Computed values

According to WC, RuCu3 (space group Pm-3m) (remark: doubtful) has a mean density of states in a window of roughly ±0.2 eV centred on E$_{F}$ of 0.938 states/eV per atom and a mean Fermi velocity ⟨v$_{F}$⟩ of 2.683 10⁵ m/s.
According to r2SCAN+D3(BJ), AuAgS$_{2}$ (space group C2/m, #12) (+2% uniaxial deformation along [100]) has a mean density of states in a window of roughly ±0.2 eV centred on E$_{F}$ of 0.083 states/eV per atom, a strain energy of 0.592 meV per atom and a tension-positive uniaxial stress of 0.461 GPa.
According to r2SCAN+D4, GaCuTe$_{2}$ (space group R$\bar{3}$m, #166) has a mean density of states in a window of roughly ±0.2 eV centred on E$_{F}$ of 0.563 states/eV per atom and a mean Fermi velocity ⟨v$_{F}$⟩ of 6.970 10⁵ m/s.
At the AM05 level, Au$_{4}$Ta (space group I4/m, #87) shows a mean density of states in a window of roughly ±0.2 eV centred on E$_{F}$ of 0.724 states/eV per atom.
At the DFT (PBEsol) level, PdPt (space group Pmmn, #59) shows a mean density of states in a window of roughly ±0.2 eV centred on E$_{F}$ of 1.926 states/eV per atom, a mean Fermi velocity ⟨v$_{F}$⟩ of 2.725 10⁵ m/s, an arithmetic mean of the Voigt and Reuss shear moduli of 64.42 GPa, a Hill-averaged Young's modulus of 177.8 GPa, a Voigt-Reuss-Hill Poisson ratio ν$_{VRH}$ of 0.380 and a speed of sound (longitudinal, polycrystalline) of 4.431 km s⁻¹.
At the DFT (r2SCAN) level, YSc2In3 (space group P4/mmm) shows a mean density of states in a window of roughly ±0.2 eV centred on E$_{F}$ of 0.555 states/eV per atom, a direction-averaged Drude plasma frequency of 3.055 eV, an intraband plasma frequency ω$_{p}$ (E ∥ ab) of 3.314 eV, a free-carrier plasma energy in the c direction of 2.457 eV, an orientation-averaged ρλ product of 25.14 10⁻¹⁶ Ω m² and a basal-plane ρλ of 21.99 10⁻¹⁶ Ω m².
At the hybrid DFT (HSE06) level, Zn$_{2}$PtSc (space group Fm$\bar{3}$m, #225) shows a mean density of states in a window of roughly ±0.2 eV centred on E$_{F}$ of 0.281 states/eV per atom and a mean Fermi velocity ⟨v$_{F}$⟩ of 8.115 10⁵ m/s.
At the hybrid DFT (HSE06) level, Ta$_{6}$O (space group C2/m, #12) (-1.2% biaxial strain parallel to (001)) shows a mean density of states in a window of roughly ±0.2 eV centred on E$_{F}$ of 0.403 states/eV per atom, a strain energy of 5.244 meV per atom and a mean in-plane stress σ$_{∥}$ (positive = tensile) of -4.482 GPa.